DFT results

LAK on r2SCAN geometries predicts that an O atom (bonded to 3 Ga at 1.86 to 1.97 Å) in amorphous InGaZnO4 cooled from the melt at 270 K/ps (sample 4, generated by quenching, no defect introduced) (remark: such values missed their lab check; a learned potential made the glass) has a nuclear quadrupole coupling constant C_Q of ¹⁷O of 5.85 MHz.
r²SCAN gives an O atom (bonded to 1 Ga and 2 Zn; 3.56 Å from the defect) at interstitial H (charge +1; as a hydroxyl; nearest metals Zn at 2.6 Å, In at 2.6 Å, In at 2.8 Å, Zn at 2.8 Å and Ga at 3.0 Å) in amorphous mixed oxide of indium, gallium and zinc in the atomic proportions 1:1:2 (remark: such values missed their lab check; a learned potential made the glass) a nuclear quadrupole coupling constant C_Q of ¹⁷O of 4.47 MHz and an EFG tensor asymmetry of 0.29.
r2SCAN with semicore states gives an O atom (bonded to 1 In, 1 Ga and 1 Zn at 1.83 to 2.06 Å) in amorphous mixed oxide of indium, gallium and zinc in the atomic proportions 1:3:2 (sample 3, generated by quenching, no defect introduced) (remark: such values missed their lab check; a learned potential made the glass) a nuclear quadrupole coupling constant C_Q of ¹⁷O of 4.72 MHz.